Calculated properties

KNbSe2 (R3m), (11-20) face
functional: r2SCAN+rVV10
ionization potential: 2.89 eV

Ta2Te3 (R-3m), (0001) face
functional: r2SCAN meta-GGA
ionization potential: 5.02 eV

MoNa2O12Te4 (C2/c), (110) face
functional: r2SCAN meta-GGA
ionization potential: 5.92 eV

wolframite InO4Ta (P2/c), (010) face
functional: r2SCAN meta-GGA
ionization potential: 7.30 eV

S3SbSc (Pnma), (001) face
functional: r2SCAN meta-GGA
ionization potential: 6.04 eV

6H-AsGa (P63mc), (11-20) face
functional: r2SCAN meta-GGA
ionization potential: 5.25 eV
experiment: AsGa (F-43m): ionisation energy = 5.4 eV

NaS2Tb (Fd-3m), (100) face
functional: r2SCAN meta-GGA
remark: 4f levels left out
ionization potential: 5.36 eV

BeTe (P42/mnm), (100) face
functional: r2SCAN+rVV10
ionization potential: 5.68 eV

Cs2Cu2MgI6 (P21/m), (101) surface
functional: r2SCAN+rVV10
ionization potential: 4.37 eV

HfO4Sr2 (Pbca), (001) face
functional: r2SCAN meta-GGA
ionization potential: 4.29 eV

In3Ga2As5 (R3m), (11-20) surface
functional: r2SCAN+rVV10
ionization potential: 5.14 eV

LuMgAlO4 (Pnma), (100) surface
functional: r2SCAN meta-GGA
ionization potential: 6.93 eV

Cs2TaNbN4 (I-4), (100) surface
functional: r2SCAN meta-GGA
ionization potential: 2.80 eV

AgBa2F2Hg2RbS2Se2 (C2/m), (010) face
functional: r2SCAN meta-GGA
ionization potential: 2.91 eV

K2PtTe2 (Immm), (110) face
functional: r2SCAN+rVV10
ionization potential: 3.61 eV

Ga2O3 (Ia-3), (111) surface
functional: r2SCAN meta-GGA
ionization potential: 7.19 eV

RbBa2ReO6 (P21/c), (001) surface
functional: r2SCAN meta-GGA
ionization potential: 3.93 eV

B2CsNbO6 (Pmn21), (010) face
functional: r2SCAN meta-GGA
ionization potential: 6.21 eV

Mg3O4Zn (Cmmm), (201) face
functional: r2SCAN meta-GGA
ionization potential: 5.07 eV

ZnSb2O4 (P42/mbc), (110) surface
functional: r2SCAN meta-GGA
ionization potential: 6.35 eV

Al3HO5 (P-1), (010) face
functional: r2SCAN meta-GGA
ionization potential: 5.73 eV

CuNaO2 (C2/m), (10-1) face
functional: DFT (PBEsol)
ionization potential: 5.39 eV

BaCa3Li6N8P2 (P21/c), (102) face
functional: r2SCAN meta-GGA
ionization potential: 1.87 eV

Ba2SiTe4 (P21/m), (10-1) face
functional: r2SCAN+rVV10
ionization potential: 4.16 eV

Cs2SnSe3 (C2/m), (11-1) surface
functional: r2SCAN+rVV10
ionization potential: 4.63 eV

AlO4Sb (Cmmm), (100) face
functional: r2SCAN meta-GGA
ionization potential: 8.06 eV

K4Cu2Te2S (I-42m), (101) surface
functional: r2SCAN meta-GGA
ionization potential: 2.10 eV

TlCuZn14S16 (P-4m2), (112) surface
functional: r2SCAN meta-GGA
ionization potential: 5.31 eV

Os2SeTe3 (P21), (001) face
functional: r2SCAN meta-GGA
ionization potential: 4.93 eV

GaAlP2 (I-42d), (102) surface
functional: r2SCAN meta-GGA
ionization potential: 5.78 eV

Cs2FRbTe (Imma), (001) face
functional: r2SCAN meta-GGA
ionization potential: 2.50 eV

CaZnO2 (Pnma), (101) surface
functional: r2SCAN meta-GGA
ionization potential: 4.64 eV